| crystal | space group | case | theory | remark | result |
|---|---|---|---|---|---|
| non-crystalline HfO2 carrying 6.7 OH per nm² of surface | - | Cl atom (in Cl3Hf; bonded to Hf, and to Hf of the surface) of the adsorbed product of the step O-H* + HfCl4 → O-HfCl3* + HCl, adsorbed at an areal density of 0.84/nm² | HSE06 ΔSCF on r2SCAN+rVV10 geometries | its lab check passed, but had no case like this; one small patch, and a learned potential made the glass; the product may have lower forms | Cl 2p3/2 XPS binding energy referred to the vacuum level of the surface before adsorption and calibrated to a single measured peak 203.29 eV |
| bare Mo(110) versus bare amorphous HfO2 | - | initial uptake of MoCl5 after the inhibitor (dimethylamino)trimethylsilane (100 Pa; a layer with a one-molecule gap in each cell wherever it stays, which leaves bare HfO2 with none), precursor at 10 Pa | transition-state theory on r2SCAN+rVV10 (no better than guessing on published processes) | this method missed its lab check on sticking probabilities; first steps on ideal surfaces, not a film's selectivity; one patch of a glass that a learned potential made; this approach missed its lab check on selectivity; uptake on Mo(110) may be too high; uptake on bare HfO2 may be too high | log10 of the uptake rate on Mo(110) over that on bare HfO2 (250 °C) 0.0; log10 of the uptake rate on Mo(110) over that on bare HfO2 (400 °C) 0.0; log10 of the uptake rate on Mo(110) over that on bare HfO2 (550 °C) 0.0 |
| pair of neutral O and Pd atoms in vacuum | - | lowest-energy electronic solution found, vs. two non-interacting atoms | scalar-relativistic MP2 | not checked against measurements | V(r = 0.3 Å) 2834.2 eV; V(r = 0.35 Å) 1932.8 eV; V(r = 0.4 Å) 1373.9 eV; V(r = 0.45 Å) 1005.2 eV; V(r = 0.5 Å) 740.8 eV; V(r = 0.6 Å) 399.0 eV |
| the gas-phase dissociative ionization e⁻ + CF3OCF=CF2 → CF3OCFCF⁺ + F + 2 e⁻ | - | parent molecule: perfluoro(methyl vinyl ether) | PBE0-D3(BJ)//ωB97X-D3(BJ) | a ground state's spin is unsure | E_th (thermochemical, 0 K) 14.73 eV |
| one added water molecule (whole or as two hydroxyls) in amorphous In-Ga oxide (In:Ga = 3:1) | - | charge 0, as two hydroxyls, with O bonded to Ga at 1.94 Å, In at 2.18 Å, and O bonded to In at 2.21 Å, In at 2.23 Å | r2SCAN meta-GGA | a learned potential made the glass | maximum harmonic wavenumber ν̃_max of the defect atoms, host held fixed 3721 cm^-1; mean atoms-in-molecules (AIM) charge of that oxygen -1.28 e |
| Ir | Fm-3m | step along [010] on the (100) surface, unreconstructed, one layer high | r2SCAN+rVV10 on rescaled PBEsol geometries | not checked against measurements; not resolved from the numerical error | inverse-square step repulsion constant A (A/w² contribution to the step energy per length at separation w) 252 meV Å |
| gas-phase reaction PH2(NiPr2) → PH2 + NiPr2 | - | - | r2SCAN-D4//PBE0-D3(BJ) | not checked against measurements | DH_298 (bond dissociation enthalpy) 236.3 kJ/mol |
| a 5-atom Fe cluster on bare TiN(111), ending in Ti | - | lowest heaped or upright form | GGA-PBEsol | the slab's magnetism may be an artefact | shortest intracluster Fe–Fe distance 2.23 angstrom; shortest bond length to surface Ti 2.44 angstrom; sum of the Bader charges of the cluster atoms -2.01 e; cluster net spin magnetic moment from Hirshfeld analysis 12.2 Bohr magnetons; cluster–support adhesion energy, E_adh (gas-phase cluster fixed in the adsorbed geometry as reference, positive for binding) 10.51 eV |
| vapor-phase Rh(OH)3 splitting into neutral Rh(OH)2 and OH fragments | - | - | r2SCAN-D4//ωB97X-D3(BJ) | not checked against measurements | bond dissociation energy at 0 K 3.08 eV |
| amorphous In-Ga-Zn-O (In:Ga:Zn = 5:1:3) | - | O atom (of a hydroxyl; neighbours In at 2.21 Å (which has 6 O), In at 2.33 Å (6 O), In at 2.44 Å (5 O); H at 1.005 Å; 1.01 Å from the defect) at interstitial H (charge +1; as a hydroxyl; nearest metals In at 2.5 Å, In at 2.6 Å, In at 2.7 Å, In at 2.7 Å and In at 3.0 Å) | LAK with a full core hole on r2SCAN geometries | such values missed their lab check; a learned potential made the glass | E_onset(with defect) − E_onset(without defect) for the same atom's O K-edge absorption 1.57 eV; O K-edge NEXAFS centroid shift referenced to the same atom without the defect 1.31 eV |
| low quartz (silica) | - | Al_Si–V_O center, defect charge +1, C1 point symmetry | HSE06 at r2SCAN's lattice | - | average distance between the defect Al atom and 3 neighboring O atoms 1.672 angstrom |
| an adlayer of atomic N on Ni(111) | - | 0.85 nm² cell | rev-vdW-DF2 | not checked against measurements | integral formation energy per adsorbate at 1.2 nm⁻², referred to gaseous N2 -0.26 eV; integral formation energy per adsorbate at 4.7 nm⁻², referred to gaseous N2 -0.25 eV; integral formation energy per adsorbate at 7.1 nm⁻², referred to gaseous N2 -0.11 eV; integral formation energy per adsorbate at 18.9 nm⁻², referred to gaseous N2 1.30 eV |
| wurtzite zinc oxide | P63mc | V_Zn, charge 0, spin 1, about Cs symmetry, nucleus: Zn with 4 O at 1.94 to 2.00 Å, 2.0 Å from the atom with the most spin, mean of 2 alike, the lower in isotropic coupling's size of 2 such | DD-PBE0 on HSE06 geometries | - | eQV_zz/h (⁶⁷Zn) 17.1 MHz; integrated spin magnetization in the atom's Voronoi volume 0.005 electrons |
| bulk α (corundum, R-3c) Al2O3 | - | - | r2SCAN+rVV10 | not checked against measurements | volume per cation 21.10 Å³ |
| 5-layer stack of WSe2 in AbA CaC AcA BaB AbA stacking | - | stacking listed bottom to top, anions in uppercase | rev-vdW-DF2 with spin-orbit coupling | not checked against measurements | ΔV (electrostatic potential averaged over atomic sites, layer 2 − layer 1, counted from the bottom) 60.1 mV; ΔV (electrostatic potential averaged over atomic sites, layer 3 − layer 2, counted from the bottom) 1.9 mV; ΔV (electrostatic potential averaged over atomic sites, layer 4 − layer 3, counted from the bottom) 50.9 mV; ΔV (electrostatic potential averaged over atomic sites, layer 5 − layer 4, counted from the bottom) -8.8 mV |
| alpha-Si3N4 | P31c | La on Si's site, on the 6c site with 4 N neighbours at a mean 1.74 Å | HSE06 hybrid DFT | not checked against measurements | luminescence band width at 300 K for capture of an electron by the defect with charge 0 0.73 eV |